Calculated properties

Within r²SCAN, Ni<sub>3</sub>Sn<sub>4</sub> [#12] (Ni3Sn4-type structure, axes b < c < a, β = 105°, in tension along [100], other stresses relaxed) is found to have a distance between the Ni-Sn neighbours that the load stretches most (at 0% tensile strain) of 2.746 Å, a distance between the Ni-Sn neighbours that the load stretches most (at 1% tensile strain) of 2.760 Å, a distance between the Ni-Sn neighbours that the load stretches most (at 2.5% tensile strain) of 2.786 Å, a distance between the Ni-Sn neighbours that the load stretches most (at 5% tensile strain) of 2.842 Å, a distance between the Ni-Sn neighbours that the load stretches most (at 7.5% tensile strain) of 2.911 Å and a distance between the Ni-Sn neighbours that the load stretches most (at 10% tensile strain) of 3.014 Å.